Relaxed structures from a DFT study of SiH3CH3 adsorbed on Si-terminated tetragonal MoSi2(112) precovered with 2.4 (CH3)3CN per nm²

They can include metastable forms and reference structures, such as a clean host or a free molecule. Learned potentials proposed many of the starting structures, and made any amorphous part.

A slab (C17H42Mo32N4Si81), relaxed in rev-vdW-DF2 with the first 64 atoms held:
176
Lattice="12.8556 0 0 -0.0108 12.8556 0 0 0 27.5" pbc="T T F"
Si 0.033 0.033 6
Si 6.461 0.033 6
Si 3.244 3.247 6
Si 9.672 3.247 6
Si 0.028 6.461 6
Si 6.456 6.461 6
Si 3.239 9.675 6
Si 9.667 9.675 6
Si 4.03 0.817 6.673
Si 10.458 0.817 6.673
Si 0.814 4.031 6.673
Si 7.242 4.031 6.673
Si 4.025 7.245 6.673
Si 10.453 7.245 6.673
Si 0.808 10.459 6.673
Si 7.236 10.459 6.673
Mo 1.63 1.631 7.321
Mo 8.058 1.631 7.321
Mo 4.841 4.845 7.321
Mo 11.269 4.845 7.321
Mo 1.624 8.059 7.321
Mo 8.052 8.059 7.321
Mo 4.836 11.273 7.321
Mo 11.263 11.273 7.321
Si 5.657 2.445 7.968
Si 12.085 2.445 7.968
Si 2.44 5.659 7.968
Si 8.868 5.659 7.968
Si 5.652 8.873 7.968
Si 12.079 8.873 7.968
Si 2.435 12.087 7.968
Si 8.863 12.087 7.968
Si 0.015 0.015 8.641
Si 6.443 0.015 8.641
Si 3.226 3.229 8.641
Si 9.654 3.229 8.641
Si 0.01 6.443 8.641
Si 6.438 6.443 8.641
Si 3.221 9.657 8.641
Si 9.649 9.657 8.641
Mo 4.042 0.829 9.289
Mo 10.47 0.829 9.289
Mo 0.826 4.043 9.289
Mo 7.253 4.043 9.289
Mo 4.037 7.257 9.289
Mo 10.465 7.257 9.289
Mo 0.82 10.471 9.289
Mo 7.248 10.471 9.289
Si 1.642 1.643 9.937
Si 8.069 1.643 9.937
Si 4.853 4.857 9.937
Si 11.281 4.857 9.937
Si 1.636 8.071 9.937
Si 8.064 8.071 9.937
Si 4.847 11.285 9.937
Si 11.275 11.285 9.937
Si 5.639 2.427 10.609
Si 12.066 2.427 10.609
Si 2.422 5.641 10.609
Si 8.85 5.641 10.609
Si 5.633 8.855 10.609
Si 12.061 8.855 10.609
Si 2.417 12.069 10.609
Si 8.845 12.069 10.609
Mo 0.022 0.019 11.29
Mo 6.45 0.019 11.29
Mo 3.232 3.232 11.285
Mo 9.659 3.232 11.284
Mo 0.017 6.447 11.29
Mo 6.444 6.447 11.291
Mo 3.226 9.66 11.287
Mo 9.654 9.66 11.285
Si 4.027 0.802 11.861
Si 10.454 0.802 11.863
Si 0.81 4.041 11.879
Si 7.238 4.042 11.878
Si 4.021 7.23 11.862
Si 10.449 7.231 11.863
Si 0.805 10.47 11.881
Si 7.233 10.469 11.881
Si 1.63 1.592 12.635
Si 8.058 1.591 12.634
Si 1.624 8.02 12.636
Si 8.053 8.02 12.637
Si 4.802 4.843 12.7
Si 11.229 4.842 12.699
Si 4.796 11.27 12.7
Si 11.224 11.27 12.7
Mo 5.637 2.425 13.16
Mo 12.066 2.424 13.16
Mo 2.408 5.622 13.192
Mo 8.838 5.622 13.191
Mo 5.633 8.853 13.162
Mo 12.06 8.853 13.161
Mo 2.404 12.051 13.193
Mo 8.831 12.051 13.192
Si 6.259 0.075 13.856
Si 12.689 0.074 13.858
Si 3.257 3.224 13.889
Si 9.686 3.22 13.887
Si 6.257 6.502 13.862
Si 12.682 6.502 13.858
Si 3.253 9.65 13.893
Si 9.678 9.65 13.89
Si 3.949 0.842 14.378
Si 10.384 0.835 14.381
Si 0.925 3.781 14.369
Si 7.356 3.78 14.365
Si 3.946 7.264 14.377
Si 10.374 7.268 14.382
Si 0.92 10.21 14.372
Si 7.346 10.211 14.375
N 0.883 5.524 14.941
N 7.318 5.521 14.94
N 0.88 11.955 14.942
N 7.309 11.958 14.941
H 2.07 1.238 16.232
H 8.542 1.22 16.241
H 2.063 7.659 16.241
H 8.491 7.656 16.221
H 6.773 1.453 16.345
H 0.299 1.431 16.366
C 0.976 5.779 16.437
C 7.417 5.771 16.436
H 6.721 7.842 16.392
H 0.291 7.851 16.359
C 0.974 12.214 16.438
C 7.399 12.222 16.435
H 3.096 5.282 16.523
H 9.537 5.274 16.51
H 3.092 11.712 16.521
H 9.505 11.671 16.538
H 5.233 12.348 16.65
C 1.162 0.85 16.722
C 7.618 0.854 16.718
H 5.251 5.834 16.675
H 11.667 5.856 16.673
C 1.151 7.27 16.724
C 7.595 7.261 16.726
H 11.663 12.287 16.673
H 2.018 3.909 16.894
H 8.464 3.902 16.889
H 5.951 4.205 16.872
H 12.354 4.22 16.867
H 2.011 10.345 16.898
H 8.39 10.331 16.916
H 5.885 10.701 16.871
H 12.356 10.655 16.874
C 2.156 4.997 17.018
C 8.601 4.989 17.01
C 2.152 11.432 17.018
C 8.556 11.416 17.03
C 6.112 5.276 17.076
C 12.522 5.29 17.073
C 12.52 11.725 17.076
C 6.074 11.769 17.065
H 4.323 8.709 17.432
H 1.262 1.008 17.808
H 7.704 1.014 17.804
H 1.237 7.428 17.81
H 7.72 7.41 17.811
H 2.245 5.208 18.094
H 8.694 5.2 18.087
H 2.242 11.642 18.095
H 8.643 11.634 18.106
H 6.141 5.424 18.166
H 12.554 5.436 18.164
H 6.1 11.933 18.153
H 12.552 11.876 18.166
Si 4.166 8.448 18.896
H 4.042 6.973 19.098
H 2.895 9.084 19.358
H 6.573 8.716 19.492
H 5.672 10.216 19.798
C 5.624 9.121 19.871
H 5.538 8.854 20.934

A slab (C17H42Mo32N4Si81), relaxed in rev-vdW-DF2 with the first 64 atoms held:
176
Lattice="12.8556 0 0 -0.0108 12.8556 0 0 0 27.5" pbc="T T F"
Si 0.033 0.033 6
Si 6.461 0.033 6
Si 3.244 3.247 6
Si 9.672 3.247 6
Si 0.028 6.461 6
Si 6.456 6.461 6
Si 3.239 9.675 6
Si 9.667 9.675 6
Si 4.03 0.817 6.673
Si 10.458 0.817 6.673
Si 0.814 4.031 6.673
Si 7.242 4.031 6.673
Si 4.025 7.245 6.673
Si 10.453 7.245 6.673
Si 0.808 10.459 6.673
Si 7.236 10.459 6.673
Mo 1.63 1.631 7.321
Mo 8.058 1.631 7.321
Mo 4.841 4.845 7.321
Mo 11.269 4.845 7.321
Mo 1.624 8.059 7.321
Mo 8.052 8.059 7.321
Mo 4.836 11.273 7.321
Mo 11.263 11.273 7.321
Si 5.657 2.445 7.968
Si 12.085 2.445 7.968
Si 2.44 5.659 7.968
Si 8.868 5.659 7.968
Si 5.652 8.873 7.968
Si 12.079 8.873 7.968
Si 2.435 12.087 7.968
Si 8.863 12.087 7.968
Si 0.015 0.015 8.641
Si 6.443 0.015 8.641
Si 3.226 3.229 8.641
Si 9.654 3.229 8.641
Si 0.01 6.443 8.641
Si 6.438 6.443 8.641
Si 3.221 9.657 8.641
Si 9.649 9.657 8.641
Mo 4.042 0.829 9.289
Mo 10.47 0.829 9.289
Mo 0.826 4.043 9.289
Mo 7.253 4.043 9.289
Mo 4.037 7.257 9.289
Mo 10.465 7.257 9.289
Mo 0.82 10.471 9.289
Mo 7.248 10.471 9.289
Si 1.642 1.643 9.937
Si 8.069 1.643 9.937
Si 4.853 4.857 9.937
Si 11.281 4.857 9.937
Si 1.636 8.071 9.937
Si 8.064 8.071 9.937
Si 4.847 11.285 9.937
Si 11.275 11.285 9.937
Si 5.639 2.427 10.609
Si 12.066 2.427 10.609
Si 2.422 5.641 10.609
Si 8.85 5.641 10.609
Si 5.633 8.855 10.609
Si 12.061 8.855 10.609
Si 2.417 12.069 10.609
Si 8.845 12.069 10.609
Mo 0.022 0.019 11.291
Mo 6.45 0.019 11.29
Mo 3.231 3.232 11.285
Mo 9.659 3.232 11.286
Mo 0.017 6.447 11.29
Mo 6.445 6.447 11.29
Mo 3.226 9.66 11.284
Mo 9.654 9.66 11.285
Si 4.026 0.802 11.86
Si 10.455 0.803 11.867
Si 0.811 4.041 11.881
Si 7.239 4.041 11.88
Si 4.021 7.23 11.861
Si 10.449 7.229 11.862
Si 0.804 10.47 11.878
Si 7.234 10.47 11.88
Si 1.63 1.592 12.637
Si 8.058 1.592 12.636
Si 1.624 8.019 12.634
Si 8.052 8.02 12.635
Si 4.801 4.841 12.7
Si 11.23 4.842 12.701
Si 4.797 11.27 12.699
Si 11.224 11.271 12.701
Mo 5.637 2.425 13.16
Mo 12.066 2.425 13.163
Mo 2.409 5.623 13.193
Mo 8.836 5.623 13.193
Mo 5.632 8.853 13.161
Mo 12.059 8.852 13.161
Mo 2.404 12.049 13.19
Mo 8.831 12.051 13.192
Si 6.262 0.074 13.857
Si 12.688 0.074 13.862
Si 3.255 3.221 13.889
Si 9.686 3.222 13.892
Si 6.255 6.502 13.856
Si 12.682 6.503 13.858
Si 3.253 9.65 13.887
Si 9.68 9.652 13.89
Si 3.955 0.835 14.375
Si 10.379 0.838 14.39
Si 0.923 3.783 14.374
Si 7.352 3.782 14.37
Si 3.947 7.267 14.377
Si 10.371 7.269 14.379
Si 0.921 10.207 14.365
Si 7.348 10.211 14.371
N 0.886 5.529 14.941
N 7.311 5.526 14.941
N 0.886 11.949 14.938
N 7.307 11.954 14.943
H 2.13 1.194 16.236
H 8.467 1.254 16.24
H 8.496 7.659 16.239
H 0.367 1.434 16.348
H 2.107 7.642 16.253
H 6.691 1.42 16.351
C 0.976 5.787 16.438
C 7.398 5.786 16.437
H 0.339 7.874 16.353
H 6.725 7.862 16.361
C 0.987 12.2 16.434
C 7.394 12.215 16.439
H 3.082 5.239 16.533
H 9.513 5.271 16.531
H 3.097 11.66 16.514
H 9.521 11.75 16.531
C 1.209 0.83 16.719
C 7.559 0.853 16.72
H 5.231 5.872 16.665
H 11.667 5.919 16.666
C 1.182 7.274 16.726
C 7.583 7.276 16.723
H 5.228 12.259 16.667
H 11.676 12.301 16.665
H 12.314 4.265 16.845
H 1.97 3.895 16.912
H 8.42 3.91 16.902
H 5.912 4.235 16.865
H 1.994 10.312 16.901
H 8.464 10.362 16.905
H 5.939 10.636 16.877
H 12.348 10.662 16.867
C 2.135 4.98 17.027
C 8.569 4.997 17.023
C 2.154 11.398 17.015
C 8.585 11.453 17.025
C 6.083 5.304 17.069
C 12.507 5.327 17.064
C 6.091 11.71 17.075
C 12.526 11.73 17.071
H 11.162 1.809 17.525
H 1.306 0.989 17.804
H 7.639 1.017 17.806
H 1.265 7.43 17.813
H 7.676 7.433 17.809
H 2.224 5.193 18.103
H 8.654 5.21 18.101
H 2.25 11.615 18.09
H 8.667 11.666 18.102
H 6.111 5.452 18.16
H 12.539 5.459 18.157
H 6.115 11.865 18.165
H 12.556 11.879 18.161
H 10.341 3.154 18.347
C 10.762 2.149 18.493
H 9.939 1.474 18.771
H 0.379 3.034 19.438
Si 12.08 2.169 19.827
H 12.603 0.793 20.084
H 11.517 2.694 21.108

A slab (C17H42Mo32N4Si81), relaxed in rev-vdW-DF2 with the first 64 atoms held:
176
Lattice="12.8556 0 0 -0.0108 12.8556 0 0 0 27.5" pbc="T T F"
Si 0.033 0.033 6
Si 6.461 0.033 6
Si 3.244 3.247 6
Si 9.672 3.247 6
Si 0.028 6.461 6
Si 6.456 6.461 6
Si 3.239 9.675 6
Si 9.667 9.675 6
Si 4.03 0.817 6.673
Si 10.458 0.817 6.673
Si 0.814 4.031 6.673
Si 7.242 4.031 6.673
Si 4.025 7.245 6.673
Si 10.453 7.245 6.673
Si 0.808 10.459 6.673
Si 7.236 10.459 6.673
Mo 1.63 1.631 7.321
Mo 8.058 1.631 7.321
Mo 4.841 4.845 7.321
Mo 11.269 4.845 7.321
Mo 1.624 8.059 7.321
Mo 8.052 8.059 7.321
Mo 4.836 11.273 7.321
Mo 11.263 11.273 7.321
Si 5.657 2.445 7.968
Si 12.085 2.445 7.968
Si 2.44 5.659 7.968
Si 8.868 5.659 7.968
Si 5.652 8.873 7.968
Si 12.079 8.873 7.968
Si 2.435 12.087 7.968
Si 8.863 12.087 7.968
Si 0.015 0.015 8.641
Si 6.443 0.015 8.641
Si 3.226 3.229 8.641
Si 9.654 3.229 8.641
Si 0.01 6.443 8.641
Si 6.438 6.443 8.641
Si 3.221 9.657 8.641
Si 9.649 9.657 8.641
Mo 4.042 0.829 9.289
Mo 10.47 0.829 9.289
Mo 0.826 4.043 9.289
Mo 7.253 4.043 9.289
Mo 4.037 7.257 9.289
Mo 10.465 7.257 9.289
Mo 0.82 10.471 9.289
Mo 7.248 10.471 9.289
Si 1.642 1.643 9.937
Si 8.069 1.643 9.937
Si 4.853 4.857 9.937
Si 11.281 4.857 9.937
Si 1.636 8.071 9.937
Si 8.064 8.071 9.937
Si 4.847 11.285 9.937
Si 11.275 11.285 9.937
Si 5.639 2.427 10.609
Si 12.066 2.427 10.609
Si 2.422 5.641 10.609
Si 8.85 5.641 10.609
Si 5.633 8.855 10.609
Si 12.061 8.855 10.609
Si 2.417 12.069 10.609
Si 8.845 12.069 10.609
Mo 0.022 0.019 11.291
Mo 6.45 0.018 11.29
Mo 3.232 3.233 11.285
Mo 9.659 3.232 11.286
Mo 0.017 6.447 11.29
Mo 6.445 6.447 11.29
Mo 3.226 9.66 11.284
Mo 9.654 9.659 11.285
Si 4.026 0.802 11.86
Si 10.454 0.803 11.869
Si 0.811 4.041 11.881
Si 7.239 4.041 11.88
Si 4.021 7.229 11.861
Si 10.449 7.23 11.862
Si 0.804 10.47 11.879
Si 7.234 10.469 11.88
Si 1.629 1.592 12.636
Si 8.058 1.592 12.636
Si 1.624 8.02 12.635
Si 8.052 8.02 12.635
Si 4.802 4.842 12.7
Si 11.23 4.842 12.7
Si 4.796 11.269 12.697
Si 11.223 11.272 12.701
Mo 5.637 2.425 13.16
Mo 12.066 2.426 13.161
Mo 2.409 5.623 13.193
Mo 8.837 5.623 13.193
Mo 5.632 8.852 13.161
Mo 12.059 8.853 13.161
Mo 2.405 12.05 13.191
Mo 8.83 12.051 13.191
Si 6.262 0.074 13.855
Si 12.686 0.075 13.864
Si 3.255 3.222 13.888
Si 9.687 3.22 13.891
Si 6.257 6.501 13.857
Si 12.682 6.503 13.858
Si 3.252 9.65 13.887
Si 9.68 9.653 13.89
Si 3.952 0.84 14.375
Si 10.38 0.836 14.398
Si 0.922 3.784 14.374
Si 7.354 3.782 14.37
Si 3.948 7.265 14.376
Si 10.372 7.27 14.379
Si 0.921 10.209 14.366
Si 7.348 10.21 14.37
N 0.887 5.53 14.94
N 7.312 5.525 14.942
N 0.885 11.951 14.939
N 7.304 11.952 14.941
H 2.12 1.203 16.248
H 8.427 1.269 16.199
H 2.106 7.648 16.248
H 8.505 7.653 16.243
H 0.351 1.429 16.353
H 6.654 1.412 16.363
C 0.981 5.79 16.436
C 7.401 5.783 16.438
H 0.337 7.875 16.35
H 6.734 7.861 16.361
C 0.988 12.2 16.436
C 7.391 12.217 16.436
H 3.089 5.245 16.524
H 9.515 5.26 16.531
H 3.099 11.669 16.509
H 9.522 11.777 16.533
C 1.198 0.832 16.724
C 7.54 0.858 16.71
H 5.235 5.876 16.668
H 11.673 5.92 16.68
C 1.183 7.277 16.723
C 7.59 7.272 16.725
H 5.223 12.238 16.663
H 11.678 12.297 16.675
H 12.32 4.265 16.839
H 1.981 3.901 16.911
H 8.418 3.904 16.907
H 5.91 4.236 16.864
H 2.003 10.316 16.898
H 8.48 10.375 16.895
H 5.955 10.625 16.889
H 12.353 10.656 16.868
C 2.143 4.987 17.023
C 8.57 4.991 17.025
C 2.159 11.403 17.012
C 8.587 11.466 17.022
C 6.085 5.304 17.071
C 12.516 5.325 17.067
C 6.093 11.703 17.076
C 12.53 11.724 17.075
H 10.536 1.687 17.514
H 1.286 0.988 17.811
H 7.651 1.027 17.792
H 1.266 7.435 17.809
H 7.68 7.43 17.812
H 2.238 5.206 18.098
H 8.657 5.207 18.101
H 2.258 11.618 18.087
H 8.662 11.673 18.101
H 12.552 5.448 18.161
H 6.114 5.45 18.162
H 6.117 11.869 18.164
H 12.562 11.868 18.166
C 10.836 2.165 18.46
H 11.933 2.245 18.463
H 10.423 3.185 18.468
Si 10.241 1.195 19.949
H 10.739 12.646 19.917
H 8.747 1.138 19.995
H 10.715 1.831 21.215
